Task: estimate the DFT-HSE06 result for Cd<sub>4</sub>S<sub>3</sub>Te (Amm2, No. 38).
Answer: theoretical E<sub>g</sub> (direct) 1.135 eV

Q: What does DFT-PBEsol give for AuCs<sub>5</sub>I<sub>4</sub> (I4/mmm, No. 139)?
A: The lowest optical phonon frequency at Γ (imaginary shown as negative) is 10.93 cm⁻¹, the average high-frequency dielectric constant is 3.026, the orientationally averaged refractive index in the long-wavelength limit is 1.739 and the birefringence Δn (n<sub>e</sub> − n<sub>o</sub>) is -0.001.

Task: estimate the PET-OMat-S (machine-learned potential) result for C<sub>2</sub>CsCu (P4/mmm, No. 123).
Answer: VRH shear modulus G 10.89 GPa, VRH Young's modulus 28.99 GPa, elastic modulus C<sub>11</sub> 20.47 GPa, elastic modulus C<sub>12</sub> 19.23 GPa, elastic modulus C<sub>13</sub> 2.41 GPa and elastic modulus C<sub>33</sub> 257.2 GPa

Task: estimate the DFT-PBEsol result for AsB<sub>4</sub>PSb<sub>2</sub> (R3m, No. 160).
Answer: elastic modulus C<sub>13</sub> 41.02 GPa, elastic modulus C<sub>33</sub> 303.3 GPa, elastic modulus C<sub>44</sub> 94.09 GPa, VRH Poisson's ratio 0.170, empirical Vickers hardness estimate 15.78 GPa and longitudinal acoustic velocity (polycrystalline average) 6.993 km s⁻¹

Task: estimate the DFT-r2SCAN result for Ru3Pd3Ge2Si (P-6).
Answer: cell volume per atom 14.6 Å³ per atom

Q: What does DFT-r2SCAN give for AlB<sub>6</sub>Zr<sub>2</sub> (R-3m, No. 166)?
A: The longitudinal acoustic velocity (polycrystalline average) is 9.657 km s⁻¹, the v<sub>t</sub> (polycrystal) is 6.109 km s⁻¹ and the Debye temperature Θ<sub>D</sub> from the average sound velocity is 934.9 K.

Q: What does HSE06+BSE give for CaGe<sub>4</sub>O<sub>9</sub> (C2, No. 5) (biaxially strained by +0.5% in the (010) plane)?
A: The n(589 nm) with excitonic effects is 1.879.

Task: estimate the B3PW91 result for Hg<sub>2</sub>MgS<sub>3</sub> (Cc, No. 9).
Answer: theoretical E<sub>g</sub> (direct) 1.909 eV

Q: What does DFT-PBEsol give for Mo<sub>2</sub>Nb<sub>3</sub>Ru (P4/mmm, No. 123) (fixed V<sub>3</sub>Mo<sub>2</sub>Ru cell)?
A: The electron-phonon resistivity at 300 K is 7.8 uOhm cm.

Q: What does r2SCAN+D3(BJ) give for Nb<sub>3</sub>Te<sub>2</sub> (I4/mmm, No. 139) (biaxially strained by +1% in the (001) plane) (remark: without LO-TO splitting)?
A: The maximum zone-center phonon frequency (no LO-TO splitting) is 269 cm⁻¹.

Task: estimate the DFT-r2SCAN result for HgMgS<sub>4</sub>Zn<sub>2</sub> (I-42m, No. 121) (fixed MgHgZn<sub>2</sub>Se<sub>4</sub> cell).
Answer: average nearest-neighbor distance 2.504 Å and avg. NN distance at the S site (4 neighbors) 2.541 Å

Task: estimate the DFT-PBEsol result for Ga<sub>3</sub>Ir<sub>2</sub> (P-3m1, No. 164) (remark: without LO-TO splitting).
Answer: maximum zone-center phonon frequency (no LO-TO splitting) 245 cm⁻¹

Task: estimate the DFT-PBEsol result for AlGa<sub>2</sub>InSb<sub>4</sub> (Amm2, No. 38) (-3% biaxial strain parallel to (100), zero out-of-plane strain).
Answer: theoretical E<sub>g</sub> (direct) 0.281 eV

Task: estimate the DFT-r2SCAN result for HfV3Al2C2 (P3m1).
Answer: cell volume per atom 13.0 Å³ per atom

Q: What does DFT-PBEsol give for AgCl<sub>5</sub>Li<sub>4</sub> (R3m, No. 160) (ε_[1-100] = -1%, uniaxial)?
A: The cell volume per atom is 21.1 Å³ per atom.

Task: estimate the DFT-PBEsol result for Al<sub>4</sub>GaInP<sub>6</sub> (P3m1, No. 156).
Answer: cell volume per atom 21.2 Å³ per atom